Simulation summary

At the r2SCAN+D3(BJ) level, hexagonal zirconium disulfide (space group P63mc, hexagonal) shows a calculated band gap of 1.28 eV. As measured, ZrS2 (phase not stated) has a band gap of 1.68 eV (single crystal, 298 K, indirect, E perpendicular to c, optical transmission).
At the B3LYP level, monoclinic C2Cl3N (space group P21/c, monoclinic) (at 1.5 GPa) shows a calculated band gap of 6.12 eV.
According to PBEsol+SOC, tetragonal Fe2NpSi2 (space group I4/mmm, tetragonal) ((001)-plane biaxial strain: +4.5%) (remark: doubtful) has a calculated band gap of 0.00 eV.
At the r2SCAN level, Sb4SeTe5 (space group Imm2) (at 3 GPa) shows a calculated band gap of 0.00 eV.
At the SOGGA level, tetragonal HgMgCa2As4 (space group I-4m2, tetragonal) shows a calculated band gap of 0.00 eV.
According to SOGGA, tetragonal PdCr (space group P4/mmm, tetragonal) has a calculated band gap of 0.00 eV.
According to HSE06, trigonal Hg5SrP4 (space group P-3m1, trigonal) has a calculated band gap of 0.00 eV.
According to SOGGA, La3Au3Bi4 (space group I-43d) (at 2 GPa) has a calculated band gap of 0.44 eV.